{"formula": "bare (111) face of copper", "case": "reaction AlMe2(OiPr) → AlMe(OiPr)* + Me* (AlMe2(OiPr) = isopropoxodimethylaluminium) at a full inhibitor layer of acetylacetone (enol) (bound by Hacac → C5H7O2* + ½ H2; 2.7 per nm²), less one molecule per cell,, A = 1.48 nm², P = 10 Pa", "xc": "transition-state theory on rev-vdW-DF2//r2SCAN+rVV10", "remark": "not checked against measurements; a lower path may exist; from a constrained structure, not a true saddle; the inhibitors move aside, over an unknown barrier; the product can fall back, so it assumes a further step that takes 1 s; with estimated vibrations", "log10 of the net rate per site in s⁻¹ at 150 °C, for this reaction in the absence of competing ones": -8.3, "log10 of the net rate per site in s⁻¹ at 250 °C, for this reaction in the absence of competing ones": -6.9, "log10 of the net rate per site in s⁻¹ at 350 °C, for this reaction in the absence of competing ones": -7.9}